DFT results

Compound	Symmetry	System	Theory	Remark	Result	experiment
intermetallic Mg2HfGa5	I4/mmm, no. 139	-	r2SCAN	-	density of states within about 0.2 eV of the Fermi energy 0.300 states/eV per atom	-
half-Heusler PtTiGe	F-43m, no. 216	Li dopant on a Ti site, 1-in-8 replacement	HSE06	-	theoretical widest DOS gap near the Fermi level E_F 1.147 eV; theoretical E_gap (HOMO-LUMO) 0.000 eV	-
L12 Pt3Cr	Pm-3m, no. 221	-	HSE06	-	total magnetic moment per atom 0.66 Bohr magnetons per atom	saturation moment per atom 0.545 μB (Cu3Au type, 0 K, ordered state)
Mn2CaNP	-	(100)-oriented slab, about 7 Å thick, orientation given in the ordered crystal's axes, with nickel in place of the outermost manganese	r2SCAN	doubtful	WF 3.90 eV	-
Sc3Zr	C2/m	Lu substituting for Sc (site 1 of 3), 1 in 24	HSE06	-	ΔE_sub 0.14 eV	-
AlGa5N5P	Cm, no. 8	neutral N vacancy (site 3 of 5), 36-site supercell	HSE06	-	theoretical widest DOS gap near the Fermi level E_F 0.351 eV; theoretical E_gap (HOMO-LUMO) 0.000 eV	-
scandium cobalt boride Sc2Co6B	Fm-3m, no. 225	neutral Co-on-B antisite defect, 36-atom supercell, elemental reference states	HSE06	doubtful: it includes the strain energy of another functional's geometry	formation energy E_f -8.21 eV	-
Al3In4PAs6	R3m, no. 160	neutral In self-interstitial, 42-site supercell	r2SCAN+D3(BJ)-ATM	-	theoretical E_gap (HOMO-LUMO) 0.000 eV	-
Ti5Ge2Si	Fmmm, no. 69	neutral Ge-on-Ti antisite defect (14-fold site), 32-site supercell	r2SCAN+SOC	-	density of states within about 0.4 eV of the Fermi energy 0.862 states/eV per atom	-
ordered In0.75Al0.25As	Amm2, no. 38	neutral As vacancy (next to 2 Al and 2 In), 32-site supercell	PBEsol	-	theoretical widest DOS gap near the Fermi level E_F 0.393 eV; theoretical E_gap (HOMO-LUMO) 0.000 eV	-
(001) intermetallic Pt3AgCu8 surface	C2/m, no. 12	19.2 Å thick layer	HSE06	doubtful: it includes the strain energy of another functional's geometry	specific surface energy 1.41 J m-2	-
intermetallic Rb2AuBi	Cmcm, no. 63	Mn dopant on an Au site, 1-in-8 replacement	BEEF-vdW	-	total spin magnetic moment of the cell 4.002 μB; maximum atom-resolved spin moment 3.890 μB	-